Simulation summary

IrPt (space group R-3m), neutral platinum vacancy defect (Vac_Pt) by r²SCAN with the RPA's correction => energy of a vacancy of Pt with the RPA's correction 0.99 eV
LiRhIn2(110) surface (space group Fm-3m) by DFT-r2SCAN => work function 4.16 eV
BaMg2In2(103) surface (space group I4/mmm) by DFT-r2SCAN (remark: on (103), next to Ba and In) => barrier to splitting adsorbed H2 in r2SCAN 0.31 eV, barrier to splitting gaseous H2 in r2SCAN 0.238 eV, energy of H2's fragments side by side in r2SCAN -0.26 eV, transition-state energy for splitting H2 in r2SCAN 0.24 eV
Ho2MgSi2 (space group P4/mbm) by RPBE => adsorption energy of H by RPBE -0.82 eV, adsorption energy of CH3 by RPBE 0.17 eV, adsorption energy of H less that of CH3 by RPBE -0.99 eV
SnTe5 (space group P2/m) by DFT-r2SCAN => energy of formation -0.04 eV per atom
Mg8Cd7SnO16 (space group P-1) by r²SCANh => volume 11.3 Å³ per atom
Ag2AsSe3 (space group Imm2) by r²SCAN+rVV10 => density 5.80 g/cm³, energy above competing phases 54 meV/atom, cohesive energy 2.99 eV/atom, states at Fermi level 0.48 per eV per atom
Ir2ZnSi(101) surface (space group P4/mmm) by DFT-r2SCAN => surface energy 1.71 J/m²
Li4Sr3Si2N6 (space group C2/m) by DFT-HSE06 => calculated band gap 3.23 eV
Hf3O(10-11) surface (space group R-3c) by DFT-r2SCAN => surface energy 2.24 J/m²
Hg5TeSe4 (space group P3m1) by DFT-PBEsol => energy of formation -0.18 eV per atom
AgMg2InSe4 (space group Pmn2_1) by DFT-HSE06 => calculated band gap 2.24 eV